{"formula": "In₄S₅Se", "sg": "C2", "case": "under biaxial strain of +2.4% in the (010) plane", "xc": "PBE", "volume [Å³/atom]": 24.0}
{"formula": "monoclinic HfO₂", "sg": "P2₁/c", "expt.": "formation enthalpy -1144.7 kJ/mol (monoclinic, 298 K)", "xc": "PBEsol", "formation energy [eV/atom]": -3.63}
{"formula": "lithium tin oxide (Li₂Sn₂O₅)", "sg": "Ccc2", "case": "under uniaxial strain of +1.5% in the [010] direction", "xc": "rigid-ion Morse (force field)", "volume [Å³/atom]": 15.8}
{"formula": "ZrCrN2", "sg": "P-6", "case": "on the lattice of ZrWN2", "xc": "PBEsol", "density of states within about 0.4 eV of the Fermi level [states/eV per atom]": 0.503, "spin polarisation near the Fermi level [%]": 22.05, "largest spin moment on one atom [μB]": 1.583}
{"formula": "AgInCuSn", "sg": "Pm", "case": "at 1 GPa", "xc": "PBEsol+D3(BJ)", "density of states within about 0.2 eV of the Fermi level [states/eV per atom]": 0.358}
{"formula": "Sn2RuTaO6", "sg": "Fm-3m", "xc": "PBEsol", "density of states within about 0.2 eV of the Fermi level [states/eV per atom]": 0.351, "spin polarisation near the Fermi level [%]": -48.06, "largest spin moment on one atom [μB]": 0.648}
{"formula": "bismuth scandium telluride (BiScTe₃)", "case": "nanosheet", "xc": "HSE03", "remark": "doubtful", "electron affinity [eV]": 3.39}
{"formula": "A15 Cr₃Si", "case": "under biaxial strain of -1.2% in the (111) plane", "xc": "LAK", "density of states within about 0.2 eV of the Fermi level [states/eV per atom]": 0.645, "energy relative to the unstrained cell [meV/atom]": 5.750, "mean in-plane stress, positive in tension [GPa]": -6.436}